rhombohedral Na4SrAs2 (space group R-3m) by r2SCAN meta-GGA → calculated Eg 1.04 eV
B5AlP5As (space group P3m1), -1.5% uniaxial strain along [11-20] by r2SCAN meta-GGA → strain averaged over the two transverse directions 0.165 %